First-principles data

Compound	System	Method	Remark	gas-phase electronic term ΔE‡_gas of the Gibbs energy of activation at 25 °C [kJ mol⁻¹]	Continuum solvation contribution to the Gibbs energy of activation at 25 °C [kJ mol⁻¹]	ΔZPE term of the free-energy barrier ΔG‡ at 25 °C [kJ mol⁻¹]	Thermal enthalpy contribution to the Gibbs free energy of activation at 25 °C [kJ mol⁻¹]	Entropic barrier −TΔS‡ at 25 °C [kJ mol⁻¹]
aqueous cleavage of the Si-Si bond of SiH(OSiH3)2-SiH3 (a cluster model of silicon's native oxide) by HF2⁻ with NH4⁺	associative mechanism, 3 additional explicit waters, preformed etchant complex at 1 mol/L	ωB97M-V/SMD//B3LYP-D4	this method missed its lab check; B3LYP-D4 and ωB97M-V disagree, so the saddle may be misplaced	19.0	-9.5	6.2	0.1	57.1
aqueous cleavage of the Si-N bond of Si(SiH3)3-NHSiH3 (a cluster model of silicon-rich nitride) by water (helped by H3PO4)	adduct-free direct pathway, 1 M etchant, 3 added explicit waters	ωB97M-V/SMD//B3LYP-D4	this method missed its lab check; ωB97M-V's Si-N barriers are far below those from measured etch rates	-58.1	35.7	3.4	-0.8	59.3
cleavage of the Zn–S bond by HCl in water for the Zn(OH)(H₂O)₂-SH cluster model of ZnS	with 3 extra waters treated explicitly, 1 mol L⁻¹ preassembled etchant, metal first coordinates the incoming group	ωB97M-V/SMD//B3LYP-D4	this method missed its lab check; the metal has fewer neighbors than in many solids, so may react far more easily than its film; the metal may hold too few waters; ωB97M-V's barriers on metals are below measured ones	129.6	-67.7	-1.8	-1.7	3.2
the aqueous cleavage of the Si-Ge bond of Si(GeH3)3-GeH3 (a cluster model of SiGe) by acid hydrolysis with H3O⁺	3 further explicit waters, etchant at 1 mol/L, direct path with no adduct	ωB97M-V/SMD//B3LYP-D4	this method missed its lab check; probably too high, as the hydronium must stay beside the bond; ωB97M-V's barriers for Ge and SiGe are far above those from measured etch rates	202.1	-76.8	2.9	-5.0	65.7